Simulation summary

LiCa5Zn5Sn [Imm2] by r2SCAN+D3(BJ)-ATM -> density of electronic states g(E) within roughly 0.4 eV on either side of the Fermi level 0.505 states/eV per atom
Cs2Zn2BiP [P-6m2] by TPSS -> V/N 34 Å³ per atom
tetragonal ordered ScRh2Sn0.5Ge0.5 [P4/nmm, no. 129] by PBEsol (remark: doubtful) -> density of electronic states g(E) within roughly 0.4 eV on either side of the Fermi level 0.317 states/eV per atom
hexagonal NbCu2 [P6/mmm, no. 191] by TPSS -> density of electronic states g(E) within roughly 0.2 eV on either side of the Fermi level 0.311 states/eV per atom, Fermi velocity averaged over the Fermi surface 5.430 10⁵ m/s